crystal, space group, system, theory, surface energy [J/m²]
Cr3Si-type AlMo₃, -, (100) surface plane, r2SCAN meta-GGA, 2.96
Pd₂RuTa, "P4/mmm, No. 123", (212) surface plane, r2SCAN meta-GGA, 2.40
AlHg₂LiSe₄, "I4̄, No. 82", (110) surface plane, r2SCAN+rVV10, 0.59
Co₂Lu₂P₂N, "C2/m, No. 12", (001) surface plane, r2SCAN meta-GGA, 1.01